Simulation summary

Within DFT-r2SCAN, hexagonal Mn₃SnGe₂ in P6/mmm is found to have a density of states N(E) averaged over approximately EF ± 0.2 eV of 0.415 states/eV per atom, a spin polarisation in the vicinity of the Fermi level of -22.78 % and a largest atomic spin magnetic moment of 2.524 μ_B.